Formula	Symmetry	Theory	Result	observed
BaCaTi2O6	C2/c, No. 15	HSE	calculated bandgap 5.92 eV	-
WO3	P6mm	r2SCAN+U	density ρ 6.34 g/cm3; E_hull (compound itself excluded from the hull) 18 meV atom⁻¹	WO3 (P21/c): density 7.16 g/cm³ (specific gravity)
AgPH2	I422, No. 97	r²SCAN	density ρ 3.51 g/cm3; E_hull (compound itself excluded from the hull) 55 meV atom⁻¹; cohesive energy per atom 2.70 eV atom⁻¹	-
Cu2HgGeTe2S2	Fmm2, No. 42	r²SCAN	mean atomic volume 24.1 A^3/atom	-